Computed values

A neutral N vacancy (site 2 of 3) in Hf2Mo4CN5 (space group C2) (36-atom cell) was studied in r2SCAN+SOC, where its near-Fermi-level density of states (DOS, window half-width ≈ 0.4 eV) equals 0.376 states/eV per atom. Within HSE06, the neutral Sr vacancy (V_{Sr}) (next to 12 Pt and 4 Sr) in monoclinic Sr₃Pt₈Zn (space group #8) (36-atom cell) is found to have a near-Fermi-level density of states (DOS, window half-width ≈ 0.4 eV) of 0.391 states/eV per atom. Within r2SCAN, the neutral Cu vacancy (V_{Cu}) in monoclinic Ag₇Cu₂ (space group #12) (36-atom cell) is found to have a near-Fermi-level density of states (DOS, window half-width ≈ 0.4 eV) of 0.283 states/eV per atom. Within HSE06, substitutional Ti on the Zr site (Ti_{Zr}) in tetragonal ZrNiGe₂ (space group #129) (1 in 8) is found to have a near-Fermi-level density of states (DOS, window half-width ≈ 0.4 eV) of 0.461 states/eV per atom. Substitutional Cd on the In site (Cd_{In}) in Ni3Sn-type Ti₃In (1 in 6) was studied in PBEsol, where its near-Fermi-level density of states (DOS, window half-width ≈ 0.4 eV) equals 1.285 states/eV per atom. YNbSe4 (space group C2/c) was studied in AM05, where its near-Fermi-level density of states (DOS, window half-width ≈ 0.4 eV) equals 0.142 states/eV per atom. Within PBEsol, the neutral La vacancy (V_{La}) (site 2 of 2) in tetragonal La₃TiPd₁₂ (space group #123) (32-atom cell) is found to have a near-Fermi-level density of states (DOS, window half-width ≈ 0.4 eV) of 0.537 states/eV per atom. Within r2SCAN+SOC, neutral antisite Si on the Hf sublattice (Si_{Hf}) in tetragonal HfTa₂Si₂ (space group #127) (40-atom cell) is found to have a near-Fermi-level density of states (DOS, window half-width ≈ 0.4 eV) of 0.293 states/eV per atom. Within PBEsol, the neutral Sc vacancy (V_{Sc}) in tetragonal Sc₂FeAl₄Si₂ (space group #139) (36-atom cell) (remark: doubtful: it relaxed to a cell whose proportions differ from the given one's by over 8%) is found to have a near-Fermi-level density of states (DOS, window half-width ≈ 0.4 eV) of 0.464 states/eV per atom. Within MS0, orthorhombic Sr₃InGaSn₂ (space group #44) is found to have a near-Fermi-level density of states (DOS, window half-width ≈ 0.4 eV) of 0.316 states/eV per atom. monoclinic TiSnPt₂Se₈ (space group #12) was studied in LDA, where its near-Fermi-level density of states (DOS, window half-width ≈ 0.4 eV) equals 0.285 states/eV per atom. Within rev-vdW-DF2, substitutional Au on the Pd site (Au_{Pd}) (next to 10 Pd and 2 Sn) in rhombohedral Pd₅Sn (space group #155) (1 in 20) is found to have a near-Fermi-level density of states (DOS, window half-width ≈ 0.4 eV) of 0.737 states/eV per atom. Within r2SCAN, Ge substituting for Si (site 1 of 3) in La2Pt3AgSi4 (space group P-4m2) (12.5% Ge) is found to have a near-Fermi-level density of states (DOS, window half-width ≈ 0.4 eV) of 0.403 states/eV per atom. Within HSE12, tetragonal Ta₂FeB₂ (space group #127) is found to have a near-Fermi-level density of states (DOS, window half-width ≈ 0.4 eV) of 0.191 states/eV per atom, a spin polarization ratio near the Fermi energy of -6.75 % and a largest local spin magnetic moment μ_spin of 2.890 Bohr magnetons. Neutral antisite P on the Pd sublattice (P_{Pd}) (4-fold site) in tetragonal La₂Pd₃AuP₄ (space group #115) (40-atom cell) was studied in HSE06, where its near-Fermi-level density of states (DOS, window half-width ≈ 0.4 eV) equals 0.286 states/eV per atom. Within r2SCAN, LaYBi2 (space group R-3m) is found to have a near-Fermi-level density of states (DOS, window half-width ≈ 0.4 eV) of 0.124 states/eV per atom. A sheet of NbSe₅ was studied in HSE06, where its near-Fermi-level density of states (DOS, window half-width ≈ 0.4 eV) equals 0.235 states/eV per atom. Neutral antisite La on the Pt sublattice (La_{Pt}) (site 4 of 4) in rhombohedral CaLa₃Pt₈ (space group #160) (48-atom cell) was studied in rev-vdW-DF2, where its near-Fermi-level density of states (DOS, window half-width ≈ 0.4 eV) equals 0.508 states/eV per atom. Within LDA, Ta6W5Al (space group Immm) is found to have a near-Fermi-level density of states (DOS, window half-width ≈ 0.4 eV) of 0.666 states/eV per atom. Within r2SCAN+SOC, trigonal HfTa₅N₆ (space group #164) is found to have a near-Fermi-level density of states (DOS, window half-width ≈ 0.4 eV) of 0.294 states/eV per atom. Within PBEsol, Pd substituting for Co (site 2 of 2) in Co2NiCuAl4 (space group Pmm2) (1 in 8) is found to have a near-Fermi-level density of states (DOS, window half-width ≈ 0.4 eV) of 0.422 states/eV per atom. Substitutional Sr on the Ca site (Sr_{Ca}) in tetragonal BaCaFe₂O₆ (space group #123) (1 in 4) was studied in HSE06, where its near-Fermi-level density of states (DOS, window half-width ≈ 0.4 eV) equals 0.093 states/eV per atom, its spin polarization ratio near the Fermi energy equals 97.63 %, its total spin moment per cell equals 32 Bohr magnetons and its largest local spin magnetic moment μ_spin equals 3.614 Bohr magnetons. Substitutional P on the C site (P_{C}) (site 1 of 2) in monoclinic TaNb₂C₃ (space group #12) (1 in 18) was studied in r2SCAN, where its near-Fermi-level density of states (DOS, window half-width ≈ 0.4 eV) equals 0.338 states/eV per atom. monoclinic Sc₂Zr₂SeS₅ (space group #6) was studied in LDA, where its near-Fermi-level density of states (DOS, window half-width ≈ 0.4 eV) equals 0.299 states/eV per atom.